{"compound": "free-standing (-101) slab of monoclinic (P21/c) Hf0.5Zr0.5O2 with 8 cation layers", "system": "cations ordered in alternating Hf and Zr planes, 1 HF per surface, in-plane cell area 35 Å²", "method": "one-shot HSE06 on r2SCAN+rVV10 orbitals and geometries", "remark": "not checked against measurements", "surface energy (mean of both faces, relative to the crystal and free HF at 0 K) [J/m²]": 0.30, "energy relative to the bulk monoclinic (P21/c) phase and free HF at 0 K [meV per cation]": 82.2, "energy change from the bare film (per HF taken up, negative if favorable) [eV]": -2.435}
{"compound": "free-standing (100) slab of monoclinic (P21/c) ZrO2 with 6 cation layers", "system": "1 added O (peroxo) per side per 28 Å² cell", "method": "one-shot HSE06 on r2SCAN+rVV10 orbitals and geometries", "remark": "not checked against measurements", "surface energy (mean of both faces, relative to the crystal and free O2 at 0 K) [J/m²]": 1.97, "energy relative to the bulk monoclinic (P21/c) phase and free O2 at 0 K [meV per cation]": 568.7, "energy change from the bare film (per O added as a peroxide, taking up O2, negative if favorable) [eV]": 0.601, "change in ionisation energy from the bare film (from the bulk band edge, mean of both faces) [eV]": 0.11}
{"compound": "freestanding HfO2 membrane with (111) faces and 5 cation layers, derived from the polar oIII polymorph (Pca2_1)", "system": "polar axis c, in-plane lattice relaxed, with areas as cut, with 1 × (OH⁻ added on the positive face and H⁺ added on the negative face) per 45 Å² cell", "method": "PBEsol on r2SCAN+rVV10 geometries", "remark": "not checked against measurements", "surface energy (mean of both faces, relative to the crystal and free H2O at 0 K) [J/m²]": 0.93, "energy relative to the bulk monoclinic (P21/c) phase and free H2O at 0 K [meV per cation]": 320.7, "energy of the crystal that it was cut from relative to the bulk monoclinic (P21/c) phase [meV per cation]": 60.0, "energy change from the bare film (per pair of charges put on the faces, taking up H2O, negative if favorable) [eV]": -2.581}